DFT results

- monoclinic KFe₂Mo₂O₁₀H₃ (#12): r2SCAN+U m_e* at 4° from a 3.5 mₑ, electron m* (∥ b) 4.6 mₑ, electron m* at 4° relative to the a–b plane normal 7.2 mₑ
- triclinic bismuth manganese indium sulfide (BiMnIn₂S₆) (#2): r²SCAN electron effective mass at 7° from the b axis 0.66 mₑ, effective electron mass at 12° to the [101] direction 2.8 mₑ, effective electron mass at 13° to the [101̄] direction 4.5 mₑ